NbPd6Cu [P4/mmm], neutral Pd vacancy (next to 4 Nb and 8 Pd), 32-atom cell, from the pure elements by HSE (remark: doubtful: it includes the strain energy of another functional's geometry) -> E_f 1.73 eV
trigonal ZrPtSe₂Te₂ [P3m1], neutral antisite zirconium on the platinum sublattice (Zr_Pt) (next to 3 Se and 3 Te), 36-atom cell, from the pure elements by OFR2 (remark: doubtful: it includes the strain energy of another functional's geometry) -> E_f -1.29 eV
tetragonal CeAgAs₂ [P4/nmm], neutral cerium vacancy (V_Ce), 32-atom cell, from the pure elements by GGA-PBEsol -> E_f 4.31 eV
monoclinic Hg₃Zn₂Se₂Te₃ [Cm], neutral tellurium vacancy (V_Te) (site 3 of 3), 30-atom cell, from the pure elements by DFT-LDA (remark: doubtful: it includes the strain energy of another functional's geometry) -> E_f 2.05 eV
cubic NbFeCo₄ [F4̄3m], neutral niobium vacancy (V_Nb), 24-atom cell, from the pure elements by MACE-MPA-0 (machine-learned potential) -> E_f 3.93 eV
monoclinic Sn₃Si₅ [Pm], neutral oxygen interstitial defect (Oᵢ), 32-atom cell, Sn-rich by rMS-RPBEl (remark: doubtful: it includes the strain energy of another functional's geometry) -> E_f -2.43 eV
trigonal Mg₃Y₃PtCuZn [P3], neutral antisite platinum on the magnesium sublattice (Pt_Mg), 27-atom cell, from the pure elements by GGA-PBEsol -> E_f -1.30 eV
Sr3MgAg8 [Cm], neutral Sr interstitial, 36-atom cell, from the pure elements by optB88-vdW (remark: doubtful: it includes the strain energy of another functional's geometry) -> E_f 0.82 eV
tetragonal Ca₂Pt₃PdAl₄ [P4̄m2], neutral platinum vacancy (V_Pt) (4-fold site), 40-atom cell, from the pure elements by r2SCAN+D3(BJ) -> E_f 2.40 eV
tetragonal ZrWN [P4/nmm], neutral nitrogen self-interstitial (Nᵢ), 24-atom cell, from the pure elements by GGA-PBEsol -> E_f -3.19 eV
triclinic In₄GaBAs₆ [P1], neutral indium vacancy (V_In) (site 3 of 4), 36-atom cell, from the pure elements by SG4 (remark: doubtful: it includes the strain energy of another functional's geometry) -> E_f 2.54 eV
orthorhombic Pd₅Sn [Cmmm], neutral antisite tin on the palladium sublattice (Sn_Pd) (site 1 of 3), 36-atom cell, Pd-rich by rev-vdW-DF2 (remark: doubtful: it includes the strain energy of another functional's geometry) -> E_f 2.01 eV
InAl5As6 [C2], neutral As vacancy (next to 3 Al and 1 In), 48-atom cell, from the pure elements by HSE -> E_f 3.96 eV
monoclinic Sc₂InN₃ [C2/c], neutral scandium vacancy (V_Sc) (site 2 of 2), 36-atom cell, from the pure elements by PET-OMat-S (machine-learned potential) -> E_f 8.66 eV
rhombohedral Bi₄SeS₂ [R3̄m], neutral antisite sulfur on the selenium sublattice (S_Se), 28-atom cell, from the pure elements by r2SCAN+D4 (remark: doubtful: it includes the strain energy of another functional's geometry) -> E_f -0.06 eV
YPt9Ga2 [P4/mmm], neutral Pt vacancy (site 1 of 4), 24-atom cell, from the pure elements by r²SCAN -> E_f 1.50 eV
AcMoGeO6 [P312], neutral Mo interstitial, 27-atom cell, from the pure elements by GGA-PBEsol -> E_f 3.33 eV
TiNbW4N6 [Pmm2], neutral Ti vacancy, 48-atom cell, from the pure elements by r2SCAN+SOC -> E_f 1.89 eV
monoclinic Mo₉NiSi₆ [C2], neutral silicon vacancy (V_Si) (next to 8 Mo and 2 Si), 32-atom cell, from the pure elements by r2SCAN+rVV10 -> E_f 2.38 eV
tetragonal TaPdZn₂ [P4/mmm], neutral antisite palladium on the tantalum sublattice (Pd_Ta), 32-atom cell, from the pure elements by GGA-PBEsol -> E_f -0.36 eV
trigonal Hf₂Nb₄CN₅ [P3m1], neutral antisite nitrogen on the carbon sublattice (N_C), 48-atom cell, from the pure elements by MACE-MPA-0 (machine-learned potential) -> E_f -1.82 eV
monoclinic TaAs₂ [C2/m], neutral antisite tantalum on the arsenic sublattice (Ta_As) (5-fold site), 36-atom cell, As-rich by GGA-PBEsol -> E_f 4.70 eV
rhombohedral Cd₃Zn₄S₄Se₃ [R3m], neutral oxygen interstitial defect (Oᵢ), 42-atom cell, from the pure elements by r2SCAN+D4 -> E_f 0.26 eV
monoclinic Pt₃S₄Te₂ [C2/m], neutral tellurium vacancy (V_Te), 27-atom cell, from the pure elements by DFT-LDA (remark: doubtful: it includes the strain energy of another functional's geometry) -> E_f 2.01 eV
Ni2AgTe3 [P-3m1], neutral Ni interstitial, 36-atom cell, from the pure elements by optB86b-vdW (remark: doubtful: it includes the strain energy of another functional's geometry) -> E_f -0.04 eV
tetragonal Hf₃ZrMn₂ [P4/mmm], neutral hafnium self-interstitial (Hfᵢ), 24-atom cell, from the pure elements by SevenNet-l3i5 (machine-learned potential) -> E_f 4.18 eV
trigonal Zr₄Sn₂CN [P3̄m1], neutral zirconium vacancy (V_Zr) (next to 3 N), 32-atom cell, from the pure elements by BLYP (remark: doubtful: it includes the strain energy of another functional's geometry) -> E_f 1.59 eV
alpha-cristobalite GeO2 [P41212], neutral H interstitial, 24-atom cell, Ge-rich by PET-OMat-S (machine-learned potential) -> E_f 0.84 eV
tetragonal SrCu₃O₄ [P4/mmm], neutral strontium self-interstitial (Srᵢ), 32-atom cell, from the pure elements by MACE-MPA-0 (machine-learned potential) -> E_f -3.16 eV
Ge6SiC [P1], neutral Ge vacancy (site 1 of 6), 32-atom cell, from the pure elements by r²SCAN (remark: doubtful: it includes the strain energy of another functional's geometry) -> E_f 2.01 eV
hexagonal Sr₂Ga₃Al [P6̄m2], neutral aluminum self-interstitial (Alᵢ), 24-atom cell, from the pure elements by MACE-MPA-0 (machine-learned potential) -> E_f 1.03 eV
monoclinic Ba₂LaCu₅S₆ [C2/m], neutral copper vacancy (V_Cu) (next to 1 Cu and 4 S), 42-atom cell, from the pure elements by GGA-PBEsol (remark: doubtful: a label or description may not fit the structure that was computed) -> E_f 0.34 eV